Computed values

a (001) superlattice of perovskite SrTiO3 and BaTiO3, 1 and 3 cation planes in turn, stress-free | r²SCAN+rVV10 (remark: not checked against measurements) | energy relative to 0.25 perovskite SrTiO3 + 0.75 perovskite BaTiO3 11.0 meV per formula unit